First-principles data

PBEsol ΔSCF on HSE06 geometries run on SiO2 on the polar faces of 4H-SiC, Si atom (bonded to 1 O at 1.64 Å, 2 C at 1.90 to 1.98 Å and 1 Si at 2.40 Å; 1.9 Å from the defect's centre; 0.6 Å into the 4H-SiC from the interface at the Si face (0001) of 4H-SiC) at a C vacancy (charge -2; 1.3 Å into the 4H-SiC from the interface at the Si face (0001) of 4H-SiC) in a stack (remark: atoms' shifts narrowly missed their lab check; one small model of the interface; the frozen core made Si's shifts 12% too large in test molecules) finished: core-level Si 2p binding-energy shift (relative to the mean line inside the 4H-SiC without the defect) = -1.22 eV, initial-state part of the Si 2p shift (relative to the mean line inside the 4H-SiC without the defect) = -1.23 eV, final-state (screening) part of the Si 2p shift (relative to the mean line inside the 4H-SiC without the defect) = 0.01 eV